DFT results

[DFT-PBEsol] rutile titanium dioxide (P42/mnm), biaxially strained by +2.4% in the (100) plane: strain energy per atom = 11.84 meV/atom, avg. in-plane stress (+ = tension) = 7.881 GPa